First-principles data

When the reaction Ru(C4H6)(CO)3(g) + e⁻ → Ru(C4H6)(CO)2⁺(g) + CO(g) + 2e⁻ (ligand: butadiene) is calculated with ωB97M-V//ωB97X-D3(BJ) (remark: not checked against measurements; far from the other functionals), the minimum energy thermochemically required for the reaction at 0 K is 8.61 eV.
When the gas-phase ion-pair formation e⁻ + GaCl(OEt) → GaCl⁻ + OEt⁺ (rearranged) + e⁻ is calculated with r²SCAN-D4//ωB97X-D3(BJ) (remark: not checked against measurements), the minimum energy thermochemically required for the reaction at 0 K is 7.62 eV.
We ran r²SCAN-D4//ωB97X-D3(BJ) on the gas-phase dissociative ionization e⁻ + InHEt2 → InHEt⁺ + C2H5 + 2 e⁻ (remark: not checked against measurements) and found that its minimum energy thermochemically required for the reaction at 0 K is 8.37 eV.
When the gas-phase dissociative ionization e⁻ + Al(OMe)2 → Al(OMe) + OCH3⁺ (rearranged) + 2 e⁻ is calculated with CCSD(T)//ωB97X-D3(BJ) (remark: not checked against measurements), the minimum energy thermochemically required for the reaction at 0 K is 9.88 eV.
We ran CCSD(T)//ωB97X-D3(BJ) on the gas-phase EI fragmentation SiClI2 + e⁻ → [SiClI]⁺ + I + 2e⁻ (remark: not checked against measurements) and found that its minimum energy thermochemically required for the reaction at 0 K is 10.48 eV.
We ran PBE0-D3(BJ)//ωB97X-D3(BJ) on the gas-phase ion-pair formation e⁻ + BEtCl → BCl⁻ + C2H5⁺ + e⁻ (remark: not checked against measurements) and found that its minimum energy thermochemically required for the reaction at 0 K is 10.90 eV.
We ran PBE0-D3(BJ)//ωB97X-D3(BJ) on dissociative electron capture by PtO(OH) in the gas phase giving PtO + OH⁻ (remark: not checked against measurements) and found that its minimum energy thermochemically required for the reaction at 0 K is 1.77 eV.
When the gas-phase DEA channel Pt(CO)3(NH3) + e⁻ → Pt(CO)3⁻ + NH3 is calculated with r²SCAN-D4//ωB97X-D3(BJ) (remark: not checked against measurements), the minimum energy thermochemically required for the reaction at 0 K is -1.31 eV.
When the dissociative attachment process e + BFCl2 → F + BCl2⁻ in the gas phase is calculated with CCSD(T)//ωB97X-D3(BJ) (remark: not checked against measurements), the minimum energy thermochemically required for the reaction at 0 K is 5.66 eV.
When the gas-phase ion-pair formation e⁻ + TaEtCl3 → TaEtCl2⁺ (rearranged) + Cl⁻ + e⁻ is calculated with r²SCAN-D4//ωB97X-D3(BJ) (remark: not checked against measurements), the minimum energy thermochemically required for the reaction at 0 K is 7.71 eV.
When the dissociative attachment process e + WF5Cl → F + WF4Cl⁻ in the gas phase is calculated with r²SCAN-D4//ωB97X-D3(BJ) (remark: not checked against measurements), the minimum energy thermochemically required for the reaction at 0 K is 2.79 eV.
When the gas-phase EI fragmentation BF(NH2) + e⁻ → [B(NH2)]⁺ + F + 2e⁻ is calculated with r²SCAN-D4//ωB97X-D3(BJ) (remark: not checked against measurements), the minimum energy thermochemically required for the reaction at 0 K is 14.57 eV.
When the gas-phase dissociative ionization e⁻ + SH(OiPr) → S(OiPr) + H⁺ + 2 e⁻ is calculated with CCSD(T)//ωB97X-D3(BJ) (remark: not checked against measurements), the minimum energy thermochemically required for the reaction at 0 K is 16.83 eV.
We ran PBE0-D3(BJ)//ωB97X-D3(BJ) on the gas-phase dissociative ionization e⁻ + CH2FCF3 → CH2FCF2⁺ + F + 2 e⁻ (parent molecule: 1,1,1,2-tetrafluoroethane) and found that its minimum energy thermochemically required for the reaction at 0 K is 13.53 eV.
When the gas-phase dissociative ionization e⁻ + In(iPr)2 → In(iPr)⁺ + iPr + 2 e⁻ is calculated with B2GP-PLYP-D3(BJ)//ωB97X-D3(BJ) (remark: not checked against measurements), the minimum energy thermochemically required for the reaction at 0 K is 7.28 eV.
We ran ωB97M-V//ωB97X-D3(BJ) on the dissociation of an isolated OsI4 molecule into OsI3 and I⁻ upon capture of a free electron (remark: not checked against measurements) and found that its minimum energy thermochemically required for the reaction at 0 K is -1.03 eV.
We ran CCSD(T)//ωB97X-D3(BJ) on the gas-phase dissociative electron attachment e⁻ + Ta(NtBu)H2 → Ta(NtBu)H + H⁻ (remark: not checked against measurements; a ground state's spin is unsure; lacks the spin-orbit correction) and found that its minimum energy thermochemically required for the reaction at 0 K is 2.59 eV.
When the gas-phase EI fragmentation InCl2(NSi2H6) + e⁻ → [InCl(NSi2H6)]⁺ + Cl + 2e⁻ is calculated with CCSD(T)//ωB97X-D3(BJ) (remark: not checked against measurements), the minimum energy thermochemically required for the reaction at 0 K is 11.19 eV.
We ran r²SCAN-D4//ωB97X-D3(BJ) on the Pb⁺ + OH + 2e⁻ product channel in the electron ionization of gas-phase Pb(OH) (remark: not checked against measurements) and found that its minimum energy thermochemically required for the reaction at 0 K is 9.95 eV.
When the gas-phase electron-impact dissociative ionization RuF2Cl2 + e⁻ → F⁺ + RuFCl2 + 2e⁻ is calculated with r²SCAN-D4//ωB97X-D3(BJ) (remark: not checked against measurements; a ground state's spin is unsure), the minimum energy thermochemically required for the reaction at 0 K is 20.92 eV.
We ran ωB97M-V//ωB97X-D3(BJ) on the gas-phase dissociative ionization e⁻ + WCl5(SMe2) → WCl4(SMe2) + Cl⁺ + 2 e⁻ (remark: not checked against measurements) and found that its minimum energy thermochemically required for the reaction at 0 K is 15.47 eV.
We ran CCSD(T)//ωB97X-D3(BJ) on the gas-phase dissociative electron attachment e⁻ + PH2(tBu) → PH2 + tBu⁻ (remark: not checked against measurements) and found that its minimum energy thermochemically required for the reaction at 0 K is 2.82 eV.
We ran B2GP-PLYP-D3(BJ)//ωB97X-D3(BJ) on the gas-phase dissociative ionization e⁻ + IrCp(CO)(py) → Ir(CO)(py)⁺ + Cp + 2 e⁻ (py: pyridine) (remark: not checked against measurements) and found that its minimum energy thermochemically required for the reaction at 0 K is 10.57 eV.
When the gas-phase electron-impact dissociative ionization PClBr2 + e⁻ → Cl⁺ + PBr2 + 2e⁻ is calculated with B2GP-PLYP-D3(BJ)//ωB97X-D3(BJ) (remark: not checked against measurements), the minimum energy thermochemically required for the reaction at 0 K is 16.01 eV.
When the gas-phase dissociative ionization e⁻ + SiH2(NEt2) → SiH(NEt2)⁺ + H + 2 e⁻ is calculated with CCSD(T)//ωB97X-D3(BJ) (remark: not checked against measurements), the minimum energy thermochemically required for the reaction at 0 K is 9.96 eV.
We ran B2GP-PLYP-D3(BJ)//ωB97X-D3(BJ) on the gas-phase dissociative electron attachment e⁻ + Hf(MeCp)Me(OMe) → Hf(MeCp)(OMe) + CH3⁻ (remark: not checked against measurements) and found that its minimum energy thermochemically required for the reaction at 0 K is 3.15 eV.
When the gas-phase dissociative electron attachment e⁻ + GeMeF3 → GeF3⁻ + CH3 is calculated with CCSD(T)//ωB97X-D3(BJ) (remark: not checked against measurements), the minimum energy thermochemically required for the reaction at 0 K is 0.00 eV.
We ran ωB97M-V//ωB97X-D3(BJ) on the gas-phase dissociative electron attachment e⁻ + BCl(NMe2)2 → B(NMe2)2⁻ + Cl (remark: not checked against measurements) and found that its minimum energy thermochemically required for the reaction at 0 K is 5.33 eV.
We ran B2GP-PLYP-D3(BJ)//ωB97X-D3(BJ) on the gas-phase EI fragmentation RuI2(CO)2 + e⁻ → [RuI(CO)2]⁺ + I + 2e⁻ (remark: not checked against measurements) and found that its minimum energy thermochemically required for the reaction at 0 K is 10.58 eV.
We ran r²SCAN-D4//ωB97X-D3(BJ) on the gas-phase dissociative ionization e⁻ + ZnCl2 → ZnCl + Cl⁺ + 2 e⁻ (remark: not checked against measurements) and found that its minimum energy thermochemically required for the reaction at 0 K is 17.39 eV.
When the dissociative attachment process e + SnH2Cl → Cl + SnH2⁻ in the gas phase is calculated with PBE0-D3(BJ)//ωB97X-D3(BJ) (remark: not checked against measurements), the minimum energy thermochemically required for the reaction at 0 K is 1.69 eV.
When the electron-induced heterolytic dissociation AuCl(CO) → AuCl⁻ + CO⁺ in the gas phase is calculated with B2GP-PLYP-D3(BJ)//ωB97X-D3(BJ) (remark: not checked against measurements), the minimum energy thermochemically required for the reaction at 0 K is 14.32 eV.